MgSb4Se7 [P-3m1, trigonal] by r²SCAN+rVV10 shifted to the HSE06 gap -> ordinary index no at 589 nm (E ⊥ c) 5.62, n (E ∥ c, λ = 589 nm) 4.57
K2FeH3P2O8F2 [P21, monoclinic] by HSE -> maximum magnitude of the atomic-sphere moment μ(Fe) 4.11 μB
Ir-Pd-Pt compound IrPd2Pt [P4mm, tetragonal] by r²SCAN -> formation energy per atom 0.06 eV per atom
C8H8Ag2CoN6O11 [P-1, triclinic] by r²SCAN+rVV10 -> cell volume per atom 10.0 A^3/atom
Mg-Au-Al compound MgAu4Al [C2/m, monoclinic] by r²SCAN -> magnitude of CQ(Al) 3.31 MHz, highest zero-field quadrupole resonance frequency of the Al nuclei 0.880 MHz
Cu3Ba4O6Se [Im-3m, cubic] by r²SCAN -> 450 nm reflectance 11 %, 550 nm reflectance 9 %, 633 nm reflectance 11 %, 650 nm reflectance 11 %
Ba-Ir-Ag compound Ba6Ir2Ag [P-31m, trigonal], 193Ir Mössbauer effect by r²SCAN -> Ir isomer shift δ (vs. Ir metal) 3.16 mm/s
rubidium lithium vanadium fluoride (Rb3Li2VF8) [P-3m1, trigonal] by r²SCAN+U -> magnetic moment 0.14 μB/atom